DFT results

| Formula | Symmetry | Theory | Result |
|---|---|---|---|
| monoclinic Li2PbGeTe4 | Cm | r2SCAN+rVV10 | electron density-of-states effective mass 0.72 m0; effective conduction band density of states (300 K) 1.5e+19 cm⁻³; energy difference between the first and second conduction bands 0.81 eV; hole mass 0.52 m0; valence band DOS mass 0.53 m0; valence band effective density of states Nv at 300 K 9.6e+18 cm⁻³ |
| monoclinic Cs2NbF6 (cesium niobium fluoride) | C2/m | r2SCAN shifted to the HSE06 gap | refractive index at 589 nm for light polarized nearly perpendicular to the ab plane 1.54; RI at 589 nm (along b) 1.56; refractive index at 589 nm in a direction 10° from the a axis 1.57 |
| Ca2AgSn | P4/mmm | DFT-r2SCAN | ρλ figure of merit along the worst transport axis 34.0 ×10⁻¹⁶ Ω m² |
| hexagonal Gd3Ni13B2 (gadolinium nickel boride) | P6/mmm | DFT-r2SCAN | G-modulus 79.9 GPa; tensile modulus 207 GPa; transverse contraction ratio 0.29; crystal density 9.17 g/cc; bulk modulus of elasticity 167 GPa; Ranganathan–Ostoja-Starzewski anisotropy index 0.04 |